Simulation summary

Q: What does PBEsol give for a sheet of Zr3S5Te?
A: The valence band maximum below the vacuum level is 5.84 eV.

Q: What does HSE06 give for the (010) facet of monoclinic Cs2WO2F4 (space group C2/m, no. 12) (film thickness 6.1 Å)?
A: The valence band maximum below the vacuum level is 6.45 eV.

Q: What does HSE12 give for a sheet of orthorhombic WSTe (space group Pmma, no. 51) (1L)?
A: The valence band maximum below the vacuum level is 5.38 eV.

Q: What does N12 give for the (0001) facet of rhombohedral NiGeO3 (space group R-3, no. 148) (film thickness 9.1 Å)?
A: The valence band maximum below the vacuum level is 5.22 eV.

Q: What does HSE06+SOC give for a neutral Nb-on-Mo antisite (site 2 of 2) in a sheet of NbMo2Se6 (27-atom cell) (remark: doubtful)?
A: The valence band maximum below the vacuum level is 5.74 eV.

Task: estimate the BEEF-vdW result for the (100) facet of orthorhombic In3AsSSe2 (space group Pmn21, no. 31) (film thickness 4.1 Å).
Answer: valence band maximum below the vacuum level 5.90 eV

Task: estimate the HSEsol result for the (010) surface of Ga3NP2 (space group Imm2) (21.9 Å film).
Answer: valence band maximum below the vacuum level 5.73 eV

Q: What does HSE06 give for the (110) facet of NaCl-type GaN (film thickness 10.5 Å)?
A: The valence band maximum below the vacuum level is 5.23 eV.
As measured, GaN (P63mc) has an ionisation energy of 7.5 eV (p-type; sum of electron affinity and band gap).

Task: estimate the HSE06 result for the (010) surface of SrI2 (space group Pbca) (15.2 Å film).
Answer: valence band maximum below the vacuum level 7.16 eV

Task: estimate the HSE06 result for the (010) facet of monoclinic Cu2CdIn2Se5 (space group Cm, no. 8) (film thickness 4.1 Å).
Answer: valence band maximum below the vacuum level 5.51 eV

Q: What does HISS give for the (11-20) facet of rhombohedral ScIn3GaN5 (space group R3m, no. 160) (film thickness 3.4 Å)?
A: The valence band maximum below the vacuum level is 5.66 eV.

Task: estimate the HSE06 result for the (100) facet of tetragonal Cs4TeHI (space group I4mm, no. 107) (film thickness 11.3 Å).
Answer: valence band maximum below the vacuum level 3.05 eV

Q: What does r2SCAN give for a (010) film of Ba2InPbP (approximately 10 Å thick, indexed in the ordered unit cell, with Ga on the outermost In sites)?
A: The valence band maximum below the vacuum level is 3.14 eV.

Task: estimate the HSE06 result for the (010) facet of triclinic BaVSn2F8 (space group P-1, no. 2) (film thickness 11.0 Å).
Answer: valence band maximum below the vacuum level 4.20 eV

Task: estimate the LDA result for a sheet of CdI2-type SiS2 (space group P-3m1) (3 layers).
Answer: valence band maximum below the vacuum level 6.51 eV

Q: What does HISS give for the (001) surface of GdLuO3 (space group Pnma) (5.6 Å film)?
A: The valence band maximum below the vacuum level is 6.89 eV.

Task: estimate the HSE06 result for the (11-20) facet of rhombohedral Ga4BP5 (space group R3m, no. 160) (film thickness 3.7 Å).
Answer: valence band maximum below the vacuum level 6.02 eV

Task: estimate the r2SCAN result for the (100) surface of InGa4P2As3 (space group I-4m2) (8.0 Å film).
Answer: valence band maximum below the vacuum level 5.26 eV

Q: What does r2SCAN give for the (010) facet of orthorhombic Cd2HgS2Se (space group Imm2, no. 44) (film thickness 4.2 Å)?
A: The valence band maximum below the vacuum level is 5.78 eV.

Task: estimate the r2SCAN+rVV10 result for a sheet of monoclinic NiPSe3 (space group C2/m, no. 12) (1L) (remark: not the ground state).
Answer: valence band maximum below the vacuum level 5.23 eV

Task: estimate the MS0 result for the (11-20) facet of rhombohedral SrCrF6 (space group R-3m, no. 166) (film thickness 7.1 Å).
Answer: valence band maximum below the vacuum level 8.41 eV

Task: estimate the PBEsol result for the (010) surface of Pb2Sn2SeTe3 (space group C2/m) (8.9 Å film).
Answer: valence band maximum below the vacuum level 4.45 eV

Task: estimate the r2SCAN result for a sheet of SrGe2As2.
Answer: valence band maximum below the vacuum level 4.58 eV

Task: estimate the HSE06+D3 result for a sheet of rhombohedral GeSbTe3 (space group R-3, no. 148) (1L).
Answer: valence band maximum below the vacuum level 5.22 eV

Q: What does HISS give for the (11-20) facet of trigonal CaAg2S2 (space group P-3m1, no. 164) (film thickness 10.3 Å)?
A: The valence band maximum below the vacuum level is 5.59 eV.

Task: estimate the HISS result for the (11-20) facet of trigonal BaMnPtO6 (space group P312, no. 149) (film thickness 5.1 Å) (remark: doubtful: the cells may be in different spin or electronic states, so their differences needn't come from the stated change).
Answer: valence band maximum below the vacuum level 7.73 eV

Task: estimate the r2SCAN+D3(BJ) result for a sheet of α-TiCl3 (2 ML).
Answer: valence band maximum below the vacuum level 5.62 eV

Task: estimate the vdW-DF2 result for the (010) surface of Al5PAsSb3 (space group Imm2) (8.4 Å film).
Answer: valence band maximum below the vacuum level 4.87 eV

Q: What does HSE06 give for the (010) surface of Si3Ge2Sn (space group Cm) (4.0 Å film, hydrogen-capped)?
A: The valence band maximum below the vacuum level is 5.34 eV.

Q: What does HISS+SOC give for a sheet of Ga4TeS3 (space group Cm) (2 layers) (remark: doubtful)?
A: The valence band maximum below the vacuum level is 5.46 eV.

Q: What does MS0 give for the (11-20) surface of MgCd4S3Se2 (space group R3m) (6.3 Å film)?
A: The valence band maximum below the vacuum level is 5.94 eV.

Q: What does r2SCAN give for the (100) facet of tetragonal Mg4ZnSe5 (space group I-4m2, no. 119) (film thickness 6.2 Å)?
A: The valence band maximum below the vacuum level is 6.01 eV.